Computed values

According to r2SCAN, indium monophosphide (InP) (F-43m, #216) (uniaxial tension along [111] superimposed on a constant hydrostatic tensile stress of 2 GPa, other stress components relaxed, stress and strain relative to the hydrostatic state) has a minimum In–P distance at maximum stress among atoms that are neighbors in the unstrained crystal of 2.6 Å and a longest In-P distance at maximum stress among pairs that are neighbours in the undeformed lattice of 2.96 Å.